{"compound": "α-cristobalite SiO2(101) with 4.9 single silanols per nm²", "system": "reaction O-Mo(NtBu)2(NMe2)* + H2S → O-Mo(NtBu)2(SH)* + HNMe2 (co-reactant's ligand exchange; following O-H* + Mo(NtBu)2(NMe2)2 → O-Mo(NtBu)2(NMe2)* + HNMe2; the grafted Mo is bonded to one O of the surface), 1.63 nm² cell", "method": "r²SCAN+rVV10", "remark": "this method missed its lab check on barriers", "Ea (relative to an intermediate) [eV]": 0.56, "ΔE‡ measured from the infinitely separated reactants [eV]": -0.14, "Ea,rev (from an intermediate) [eV]": 0.74, "overall kinetic barrier for reaction and desorption (largest cumulative climb between any state and a later one) [eV]": 0.92}
{"compound": "amorphous InZnO_x (In/Zn = 1/1)", "system": "In atom (with a share of the trapped electrons; neighbours O at 2.08, 2.14 and 2.23 Å; nearest metal In at 2.83 Å; 1.76 Å from the defect) at an O vacancy (charge 0; the missing O was bonded to 3 In; nearest metals In at 1.8 Å, In at 1.9 Å, In at 2.7 Å, Zn at 3.0 Å and Zn at 3.3 Å)", "method": "HSE06 ΔSCF on r²SCAN geometries", "remark": "not checked against measurements; a learned potential made the glass", "In 3d core-level binding energy shift relative to the In average in the defect-free film [eV]": 0.07}
{"compound": "HfO₂", "space_group": "P4₂/nmc", "system": "N_O defect", "method": "DD-RSH-CAM", "remark": "a charge may not be stable; this method missed its lab check", "trap level Et − Ev (3+/4+) [eV]": 2.65, "trap depth Ec − Et (3+/4+) [eV]": 4.67, "trap level Et − Ev (2+/3+) [eV]": 2.74, "trap depth Ec − Et (2+/3+) [eV]": 4.58, "trap level Et − Ev (+/2+) [eV]": 2.80, "trap depth Ec − Et (+/2+) [eV]": 4.52}
{"compound": "a-InGaZnO₄ at a low density of 5.53 g/cm³", "system": "O atom (bonded to 3 Ga; 2.57 Å from the defect) at an O vacancy (charge +2; the missing O was bonded to 2 Ga and 2 Zn; nearest metals Zn at 2.1 Å, Ga at 2.3 Å, Ga at 2.4 Å, Zn at 2.4 Å and Ga at 2.9 Å)", "method": "HSE06 on r²SCAN geometries", "remark": "such values missed their lab check; a learned potential made the glass", "nuclear quadrupole coupling constant C_Q of ¹⁷O [MHz]": 6.57}